DFT results

r²SCAN gives Cu4NiPt2Rh [I4/mmm, #139] (-1.5% biaxial strain in (001), no Poisson relaxation) an average nearest-neighbor distance of 2.584 Å, a minimum distance from Cu to its nearest neighbors of 2.584 Å and a distance from copper to the furthest atom in its first coordination sphere of 2.617 Å.
PBEsol gives Ge2Mn2U [I4/mmm, #139] (+3.6% biaxial strain in (001), no Poisson relaxation) an average nearest-neighbor distance of 2.567 Å, a minimum distance from Mn to its nearest neighbors of 2.434 Å and a distance from manganese to the furthest atom in its first coordination sphere of 2.434 Å.
r²SCAN predicts that AlBaCoZn [R3m, #160] (+4.5% biaxial strain in (11-20), no Poisson relaxation) has an average nearest-neighbor distance of 2.694 Å, a minimum distance from Al to its nearest neighbors of 2.503 Å and a distance from aluminum to the furthest atom in its first coordination sphere of 2.612 Å.
PBEsol predicts that triple perovskite barium cobalt niobate (strained +4.5% in shear between [0001] and [11-20]) has an average nearest-neighbor distance of 2.134 Å, a minimum distance from Nb to its nearest neighbors of 1.925 Å and a distance from niobium to the furthest atom in its first coordination sphere of 2.097 Å.
r²SCAN predicts that an atomically thin sheet of MoNbS4 (in-plane strain: +4%, biaxial) has an average nearest-neighbor distance of 2.456 Å, a vertical distance between the top and bottom atoms of 3.022 Å, a minimum distance from S to its nearest neighbors of 2.446 Å and a distance from sulfur to the furthest atom in its first coordination sphere of 2.517 Å.
PBEsol predicts that AgI4Ni [C2, #5] (strained +4.5% in shear between [010] and [100]) has an average nearest-neighbor distance of 2.510 Å, a minimum distance from Ni to its nearest neighbors of 2.458 Å and a distance from nickel to the furthest atom in its first coordination sphere of 2.475 Å.
HSE06 gives AgBC4N3P [R3m, #160] (+2.4% [11-20] uniaxial strain, lateral dimensions fixed) an average nearest-neighbor distance of 1.384 Å, a minimum distance from N to its nearest neighbors of 1.152 Å and a distance from nitrogen to the furthest atom in its first coordination sphere of 1.153 Å.
r²SCAN gives Ba2IrN6 [Fm-3m] (on the lattice of Ba2IrO6) an average nearest-neighbor distance of 2.148 Å.
r²SCAN predicts that InN8Sc6Y [C2/m, #12] (+3% biaxial strain in (001), no Poisson relaxation) has an average nearest-neighbor distance of 2.272 Å, a minimum distance from In to its nearest neighbors of 2.264 Å and a distance from indium to the furthest atom in its first coordination sphere of 2.453 Å.
r²SCAN gives BaLaN5Ti2 [P4/mmm, #123] (constrained to the BaLaTi2O5 lattice) an average nearest-neighbor distance of 2.118 Å and an average nearest-neighbor distance at the 2-coordinate N site of 1.999 Å.
PBEsol gives Ba2CCl2N2 [C2/m, #12] (constrained to the Eu2CN2Cl2 lattice) an average nearest-neighbor distance of 2.077 Å and an average nearest-neighbor distance at the 3-coordinate Ba site of 2.583 Å.
r²SCAN predicts that Cd6S2Se3Te [Pm, #6] (+1.6% [001] uniaxial strain, lateral dimensions fixed) has an average nearest-neighbor distance of 2.625 Å, a minimum distance from Te to its nearest neighbors of 2.794 Å and a distance from tellurium to the furthest atom in its first coordination sphere of 2.824 Å.
r²SCAN gives Ba3NiNb2O9 [P-3m1] (-2.25% uniaxial strain along [11-20], other dimensions held) an average nearest-neighbor distance of 2.140 Å, a minimum distance from Ba to its nearest neighbors of 2.815 Å and a distance from barium to the furthest atom in its first coordination sphere of 2.900 Å.
HSE06 predicts that scheelite-type lead(II) tungstate (+1% [001] uniaxial strain, lateral dimensions fixed) has an average nearest-neighbor distance of 1.931 Å, a minimum distance from O to its nearest neighbors of 1.787 Å and a distance from oxygen to the furthest atom in its first coordination sphere of 1.787 Å.
HSE06 predicts that CaSn4Se5 [R-3m] (+3.6% shear strain between [0001] and [11-20]) has an average nearest-neighbor distance of 2.957 Å, a minimum distance from Ca to its nearest neighbors of 2.933 Å and a distance from calcium to the furthest atom in its first coordination sphere of 3.039 Å.
rev-vdW-DF2 predicts that HgN6 [P21/c] (+1.5% biaxial strain in the (100) plane, other dimensions held) has an average nearest-neighbor distance of 1.308 Å, a minimum distance from N to its nearest neighbors of 1.153 Å and a distance from nitrogen to the furthest atom in its first coordination sphere of 1.231 Å.
r2SCAN+rVV10 predicts that Sc2SeTe2 [R3m, #160] (+2.4% biaxial strain in (0001), no Poisson relaxation) has an average nearest-neighbor distance of 2.835 Å, a minimum distance from Se to its nearest neighbors of 2.655 Å and a distance from selenium to the furthest atom in its first coordination sphere of 2.921 Å.
r²SCAN gives AlB2-type niobium diboride (strained +6.75% in shear between [1-100] and [11-20]) an average nearest-neighbor distance of 1.960 Å, a minimum distance from B to its nearest neighbors of 1.737 Å and a distance from boron to the furthest atom in its first coordination sphere of 1.853 Å.
r²SCAN predicts that AlCdPt2 [P4/mmm, #123] (constrained to the MgPt2Al lattice) has an average nearest-neighbor distance of 2.637 Å and an average nearest-neighbor distance at the 12-coordinate Cd site of 2.889 Å.
PBEsol predicts that Fe3Ni2Pd2Pt [Amm2, #38] (+1% biaxial strain in (010), no Poisson relaxation) has an average nearest-neighbor distance of 2.524 Å, a minimum distance from Fe to its nearest neighbors of 2.462 Å and a distance from iron to the furthest atom in its first coordination sphere of 2.782 Å.
r²SCAN predicts that CaBaTi2O6 [P4mm] (on the lattice of CaPbTi2O6) (remark: doubtful) has an average nearest-neighbor distance of 2.019 Å.
PBEsol predicts that CN4Y5 [I4/m, #87] (constrained to the Sc5CN4 lattice) has an average nearest-neighbor distance of 2.220 Å and an average nearest-neighbor distance at the 6-coordinate Y site of 2.253 Å.
PBEsol gives Zr2FeIn3 [P63/mmc] (on the lattice of Zr2FeAl3) an average nearest-neighbor distance of 2.691 Å and an average nearest-neighbor distance at the 12-coordinate In site of 2.803 Å.
r²SCAN predicts that Ag4Au3Bi3Cu2 [P3m1, #156] (constrained to the Au3Ag4Cu2Sn3 lattice) has an average nearest-neighbor distance of 2.761 Å and an average nearest-neighbor distance at the 12-coordinate Bi site of 3.056 Å.